Formula; System; Theory; Remark; Specific resistance for spin-up electrons [fΩ m²]; Spin-down resistance-area product [fΩ m²]
the fcc Cu(001) / 15.6 O atoms per nm² / fcc Cu(001) junction; listed from the bottom up, close-packed rows parallel; LDA + Landauer transport; "the same calculation in r2SCAN missed its lab check on sharp joins of pure metals; an idealized interface; its magnetic state is unsure; a lower structure may exist"; 6.56; 6.56
Mn at the Σ5 (001) twist grain boundary in fcc Rh; substituting for Rh, 1.38 solute atoms per nm²; r2SCAN + Landauer transport; "this method missed its lab check on pure metals' clean boundaries; what a magnetic solute adds depends strongly on the functional; may not be converged"; 0.864; 0.908
Σ3 (112)[1-10] symmetric tilt grain boundary of CsCl-structured RuAl with substitutional Co on Ru sites; 4.59 solute atoms per nm²; LDA + Landauer transport; "the same calculation in r2SCAN missed its lab check on pure metals' clean boundaries; the solute changed the boundary's structure; what a magnetic solute adds depends strongly on the functional; may not be converged"; 2.49; 1.73
Mn at the (11-23)[1-100] symmetric tilt grain boundary in hcp Ru; substituting for Ru, 1.21 solute atoms per nm²; LDA + Landauer transport; "the same calculation in r2SCAN missed its lab check on pure metals' clean boundaries; what a magnetic solute adds depends strongly on the functional; may not be converged"; 1.28; 1.29